Calculated properties

## hexagonal PdTi2N in P63/mmc, #194
DFT (PBEsol) results
volume: 12.4 Å³/atom

## cubic CoRuTaMg in F-43m, #216, neutral Ru(Mg), 32-atom supercell, elemental reference states
DFT (PBEsol) results
formation energy: 1.65 eV

## rhombohedral CrLiSe2(11-20) in R-3m, #166, thickness t = 14.6 Å
DFT (PBEsol) results
magnetic moment: 0.75 μB/atom

## trigonal Zn2Hg2SeTe3 in P3m1, #156
DFT (r2SCAN) results
lattice constant a: 4.402 Å
lattice constant c: 14.55 Å
density: 6.757 g/cm³
mean distance to the nearest neighbour: 2.662 Å
shortest distance between two atoms: 2.647 Å

## triclinic MnYGeO5 in P-1, #2
DFT (r2SCAN) results
lattice constant a: 5.497 Å
lattice constant b: 5.688 Å
lattice constant c: 6.859 Å

## eta2-CuAl, neutral Va(Cu) (site 2 of 3), supercell size: 30 atoms, chemical potential limit: Al-rich
DFT (r2SCAN) results
formation energy: 0.56 eV

## tetragonal CrMo4 in I4/m, #87
DFT (PBEsol) results
density of states within about 0.2 eV of the Fermi level: 0.686 states/eV per atom
shear modulus (Hill average): 121.3 GPa
Young's modulus (Hill average): 317.4 GPa
elastic constant C11: 451.1 GPa
elastic constant C12: 212.7 GPa
elastic constant C13: 167.0 GPa

## orthorhombic In5N2As3 in Imm2, #44, S(As) (site 1 of 2), 1 of 9 replaced
DFT (r2SCAN) results
lattice constant a: 3.974 Å
lattice constant b: 20.41 Å
lattice constant c: 5.524 Å
mean distance from the doped site to its 4 nearest neighbours: 2.625 Å
change in volume per atom: 0.011 %

## AlGaSe3, Sn(Ga) in a sheet, 1 of 6 replaced
BEEF-vdW results
electron affinity: 5.58 eV

## Nb2CuC in P63/mmc
DFT (PBEsol) results
bulk modulus: 192 GPa

## rhombohedral CoO8Cl2 in R-3, #148
rVV10 results
volume: 13.0 Å³/atom

## tetragonal Fe3WSi2 in P4/mmm, #123
MS2 results
density of states within about 0.4 eV of the Fermi level: 0.424 states/eV per atom

## tetragonal Al2Pd5U in I4/mmm, #139, Sn(Al), 25% Sn doping
DFT (PBEsol) results
density of states within about 0.4 eV of the Fermi level: 1.012 states/eV per atom
spin polarisation near the Fermi level: 74.10 %
net spin moment of the cell: 4.316 μB
largest spin moment on one atom: 1.948 μB

## tetragonal Sn5AgSb4(100) in I4/mmm, #139, thickness t = 6.0 Å
PET-MAD-S 1.6 (machine-learned potential) results
surface energy: 0.22 J/m2

## tetragonal Mo8Nb in I4/mmm, #139, neutral Nb(Mo) (next to 8 Mo), periodic cell with 27 atoms
DFT (r2SCAN) results
mean outward shift of the defect site's first shell of neighbours: 0.021 Å
largest shift of a host atom: 0.022 Å

## tetragonal Na5HCl4(100) in I4/mmm, #139, thickness t = 7.8 Å
DFT (r2SCAN) results
surface energy: 0.36 J/m2